Computed values

Crystal & Symmetry & Case & Method & Remark & Result \\
\hline
monoclinic H$_{2}$BiSbS$_{4}$ & No. 8 & - & rVV10 & - & highest phonon frequency at q = 0 for the cell used in the calculation 2501 cm^-1 \\
tetragonal Ta$_{3}$Pd$_{2}$Zn & No. 99 & keeping the Zr$_{3}$Pd$_{2}$Zn lattice & PBEsol+SOC & - & calculated bandgap energy 0.00 eV \\
Sn6SSeTe4 & P3m1 & in the unit cell of Ge6SSeTe4 & rVV10 & - & average nearest-neighbor distance 2.984 angstrom; avg. 1NN shell distance (Sn site) 2.984 angstrom \\
Ga2SnTe & I-42d & - & HSE06 hybrid DFT & - & calculated minimum vertical band gap 0.560 eV; directionally averaged hole effective mass (harmonic mean) 0.094 m0 \\
tetragonal ordered BeZn$_{0.5}$Cd$_{0.5}$Se$_{2}$ & No. 82 & - & r2SCAN meta-GGA & - & calculated bandgap energy 2.74 eV \\
tetragonal WRuNi$_{2}$ & No. 123 & - & HSE06 hybrid DFT & - & frequency of the lowest Γ-point optical mode (negative values denote imaginary frequencies) 126.2 cm^-1 \\
InB4NSb4 & R3m & - & PET-MAD-S 1.6 (machine-learned potential) & without LO-TO splitting & highest optical phonon frequency at Γ 902 cm^-1 \\
tetragonal LaAu$_{2}$ZnSi & No. 119 & keeping the LaAu$_{2}$ZnAl lattice & GGA-PBEsol & - & DOS within ~0.2 eV of E$_{F}$ 0.494 states/eV per atom; intraband plasma frequency ω$_{p}$ (isotropic average) 4.525 eV; ω$_{p}$ (basal plane) 4.862 eV; ħω_p,c 3.764 eV; ⟨ρλ⟩ (orientational average) 14.86 10⁻¹⁶ Ω m²; basal-plane resistivity scaling figure of merit (ρ$_{0λ}$) 12.76 10⁻¹⁶ Ω m² \\